Calculated properties

| Compound | Space group | Theory | Result |
|---|---|---|---|
| RbSe2Br6 | C2/c, monoclinic | r2SCAN+rVV10 | Rb 4p orbital occupancy per atom 6.0; rubidium 4p band centre (filled states only, valence band top at zero) -10.02 eV; Se 4p orbital occupancy per atom 3.6; Br 4p orbital occupancy per atom 5.3; bromine 4p band centre (filled states only, valence band top at zero) -2.06 eV |
| CuInSe2 | P3m1 | r2SCAN+rVV10 | In NQCC (absolute value) 204 MHz; highest ν_NQR(In) 34.0 MHz |
| BaSrNb2O6 | P4/mmm, tetragonal | r2SCAN meta-GGA | perceptual lightness L* 58; color coordinate a* 62; yellowness (b*) 54; C*ab 82 |
| V2FePt3 | Cmmm, orthorhombic | r2SCAN meta-GGA | net magnetic moment μ 0.00 μB/atom |
| Ca3ScHf2As6 | C2/m | r2SCAN meta-GGA | shortest Hf–As distance 2.73 Å; shortest Sc–As distance 2.76 Å; shortest Ca–As distance 2.94 Å |
| Au2NbAl | P4/mmm, tetragonal | r2SCAN meta-GGA | DOS at EF with SOC 0.51 per eV per atom |
| Sr2PtAu3Sn4 | P-4m2, tetragonal | r2SCAN meta-GGA | DOS at the Fermi level 0.44 per eV per atom |
| FeCuGe | P4/nmm, tetragonal | r2SCAN meta-GGA | formation energy per atom 0.06 eV atom⁻¹ |